First-principles data

Crystal	System	Theory	Remark	Common logarithm of the reaction frequency per free site in s⁻¹ at 25 °C, gas supplied at 1 Torr	Common logarithm of the reaction frequency per free site in s⁻¹ at 250 °C, gas supplied at 1 Torr	Common logarithm of the reaction frequency per free site in s⁻¹ at 600 °C, gas supplied at 1 Torr	log10 of the rate constant (s⁻¹) from the adsorbed state at 25 °C	log10 of the rate constant (s⁻¹) from the adsorbed state at 250 °C	log10 of the rate constant (s⁻¹) from the adsorbed state at 600 °C
silicon (100)-(2×1) with a single hydrogen on each dimer atom	etch step (*O)(*Si)(*SiH)SiF + HF(g) → (*O)(*SiH)SiF2 + *SiH (HF breaking the Si-Si back bond; O inserted in one of its back bonds), 1.18 nm² supercell	transition-state theory on ωB97M-V//r2SCAN+rVV10	r2SCAN+rVV10 missed its lab check on barriers	-19.9	-10.0	-4.7	-16.2	-3.9	2.7
TMS-capped α-cristobalite SiO₂(101) (2.4 OTMS/nm², 2.4 OH/nm²)	etch step (*O)Si(CH3)3 + SF4(g) → (*O)SiF(CH3)2 + CH3(SF3)(g) (SF4 replacing CH3), 1.63 nm² supercell	transition-state theory on HSE06-D3(BJ)//r2SCAN+rVV10	r2SCAN+rVV10 missed its lab check on barriers; a lower path may exist	-34.6	-19.5	-11.3	-26.6	-10.2	-1.4